First-principles data

an O vacancy with added H near the interface of SiO2 on Si(001), 0.5 Å into the amorphous SiO2 from interface 1 by DFT-r2SCAN (remark: one site in one model; the defect moves or rebonds away from this site; not checked against measurements) → H binding energy, E$_F$ at the bottom of the Si conduction band, reference interstitial H 2.3 Å into amorphous SiO$_2$, positive when bound 0.08 eV